Computed values

DFT-r2SCAN run on amorphous InGaZnO4, Zn atom (bonded to 4 O and 1 H; to 4 O without the defect; 1.84 Å from the defect) at an O vacancy holding one H (charge -1; as H on metal; the missing O was bonded to 1 Ga and 3 Zn; nearest metals Zn at 1.8 Å, Zn at 1.9 Å, Zn at 2.0 Å, Ga at 3.0 Å and In at 3.3 Å) (remark: such values missed their lab check; a learned potential made the glass; it may ionize in a larger cell; metals trap two of the electrons, and in HSE06 such forms are almost never as stable as charge +1) finished: ⁶⁷Zn NMR quadrupolar coupling parameter C_Q = 21.7 MHz, ηQ = 0.79
r2SCAN+rVV10 with HSE06 band edges run on zinc-blende InAs (F4̄3m), vanadium-on-indium substitution, using elemental reference phases for the atomic chemical potentials (remark: not checked against measurements) finished: defect formation enthalpy with the Fermi energy at midgap = 0.61 eV, most stable charge state with the Fermi level at midgap = 0.00 e